DFT results

[r²SCAN] α′-Ca(BH4)2: volume = 10.1 Å3/atom
[r²SCAN] Ba2InZrO6 (Fm-3m): volume = 15.1 Å3/atom
[r²SCAN] Y2Cu2In3 (C2/m): volume = 21.4 Å3/atom
[r²SCAN+U] Ba2LuUO6 (Fm-3m): volume = 16.3 Å3/atom
[r²SCAN+rVV10] Cs2Te2 (Pbam): volume = 43.8 Å3/atom
[r²SCAN] SmMgPd (P-62m): volume = 22.3 Å3/atom
[r²SCAN+rVV10] K2Cr2AsSe6 (C2/m): volume = 25.1 Å3/atom
[r²SCAN+U] CuPd3O6 (Cmmm): volume = 10.9 Å3/atom
[r²SCAN] Hf4C2Se (R-3m): volume = 16.2 Å3/atom
[r²SCAN] Zr2RuPdBi2 (I-42d): volume = 22.3 Å3/atom
[r²SCAN] BiPd6O8 (Fm-3m): volume = 14.9 Å3/atom
[r²SCAN+rVV10] CsCaBr3 (I4/mcm): volume = 36.0 Å3/atom
[r²SCAN+rVV10] KGeICl2 (P21/m): volume = 31.2 Å3/atom
[r²SCAN] PuNi (Cmcm): volume = 19.6 Å3/atom
[r²SCAN+rVV10] K3Na3PbCl8 (R-3m): volume = 27.7 Å3/atom
[r²SCAN] PdCuZn2 (P4/mmm): volume = 13.2 Å3/atom